Sr<sub>2</sub>MgSb<sub>2</sub> (Cmc2<sub>1</sub>, orthorhombic), uniaxially strained by -1.6% along [001]; DD-r²SCANH; computed E<sub>g</sub>: 1.66 eV